crystal  system  theory  remark  relative energy of the two-OH form (intact molecule taken as zero) [eV]
one added water molecule (whole or as two hydroxyls) in amorphous InGaZnO4 of low density (4.75 g/cm³)  at a site beside a void where it rests at charge 0 as two hydroxyls, with O bonded to Zn at 2.08 Å, Zn at 2.13 Å, Zn at 2.16 Å, and O bonded to Zn at 1.99 Å, In at 2.12 Å  HISS  a learned potential made the glass; not checked against measurements, and a related check on crystals missed; one site in one model  -1.20